DFT results

Cd substituting for Ga in Ga2Ti2O7 (P21/c) (1 in 8) was studied in RS-DDH, where its theoretical energy gap between occupied and unoccupied states equals 3.086 eV, its total spin moment m_s of the cell equals 1 Bohr magnetons and its maximum spin magnetic moment on a single atom equals 0.757 Bohr magnetons. Within WC, Bi(Sn) in trigonal Pb5SnS5Se (#156) (site fraction 1/4) is found to have a theoretical energy gap between occupied and unoccupied states of 0.000 eV.